Calculated properties

When interstitial As in diamond cubic Si [Fd-3m] is calculated with hybrid DFT (HSE06), the nearest-neighbour distance dNN of As (neighbour: Si), charge +1 is 2.34 angstrom, the nearest-neighbour distance dNN of As (neighbour: Si), charge 0 is 2.28 angstrom and the nearest-neighbour distance dNN of As (neighbour: Si), charge -1 is 2.22 angstrom.
When the point defect As_{i} in α-silicon nitride is calculated with DFT (r2SCAN), the nearest-neighbour distance dNN of As (neighbour: Si), charge -3 is 2.30 angstrom.